Simulation summary

According to HISS, Cd3SeC3 (P-6m2) has an electronic DOS in a window of about ±0.2 eV centered on the Fermi energy of 0.201 states/eV per atom.
At the r²SCAN level, hexagonal InFeO3 (P63/mmc) (remark: not the ground state) shows a calculated electronic band gap of 0.24 eV.